Calculated properties

With HSE06, we obtain for a Re-for-Sn substitution in orthorhombic Sr2SnO4 in Cmce (1/4 substitution) (remark: doubtful: two programs disagree under PBEsol) a largest local magnetic moment (spin contribution) of 1.720 μB.
With AM05, we obtain for a Sn-for-Ta substitution in M'-YTaO4 (1/4 substitution) (remark: doubtful: it includes the strain energy of another functional's geometry) a substitution energy of 6.68 eV.
Calculations on orthorhombic CdHgSnSiP4 in Ama2 with r2SCAN yield a heat of formation of -0.09 eV/atom.
With HSE06, we obtain for the rhombohedral IrRh4 (10-11) surface in R-3m (t_film = 6.9 Å) a DOS near EF (about ±0.2 eV) of 0.938 states/eV per atom.
Calculations on triclinic AlZn15S10Te6 in P1 with HSE06 (remark: doubtful) yield a largest local magnetic moment (spin contribution) of 0.000 μB.
With HISS, we obtain for the chalcopyrite CdSiSb2 (110) surface (t_film = 6.7 Å) a calculated E_gap of 0.65 eV.
With r2SCAN+rVV10, we obtain for a Zr-for-Al substitution in trigonal Co2AlSi2 in P-3m1 (1/9 substitution) a DOS near EF (about ±0.4 eV) of 0.303 states/eV per atom.
With r2SCAN, we obtain for a neutral vacant Ag site in monoclinic AgGeAsO5 in C2/c (relative to the pure elements, supercell of 32 atoms) a defect formation energy of 0.93 eV.
Calculations on the rhombohedral ThNF (10-10) surface in R-3m (t_film = 5.7 Å) with r2SCAN+SOC yield an electron affinity (EA) of 2.91 eV.
Calculations on a neutral vacant Ru site in monoclinic Ca2MgRuO6 in C2/m (relative to the pure elements, supercell of 40 atoms) with PBEsol yield a defect formation energy of 9.68 eV.
Calculations on La2YGa6 in R-3m with HSE06 yield an atomic volume of 23.0 A^3/atom.
Calculations on a film, in (001) orientation, of AgBS2 (around 9 Å in thickness, indices relative to the ordered structure's axes, outermost S exchanged for Se) with HSE12 yield a calculated E_gap of 2.99 eV.